Q: What does r²SCAN on HSE06 geometries give for a Cl dopant on an O site complexed with a Ca dopant on a Zr site in monoclinic ZrO2 (P21/c) (charge 0, spin 1/2, on the O site with 3 Zr at a mean 2.09 Å, about C1 symmetry, nucleus: Zr with 7 O at 2.06 to 2.24 Å, 2.22 Å from the atom with the most spin) (remark: this charge is never the stable one)?
A: The quadrupole interaction constant eQV_zz/h for zirconium-91 is -27.4 MHz and the N↑ − N↓ in the atom's Voronoi cell is -0.010 electrons.

Task: estimate the r²SCAN on HSE06 geometries result for a missing Hf atom complexed with a W dopant on a Hf site in HfZrO4 (Pc) (polar orthorhombic phase, Hf and Zr in alternate (001) planes, charge -3, spin 1/2, about C1 symmetry, nucleus: Zr with 7 O at 2.04 to 2.27 Å, 3.49 Å from the atom with the most spin) (remark: not checked against measurements).
Answer: quadrupole interaction constant eQV_zz/h for zirconium-91 22.5 MHz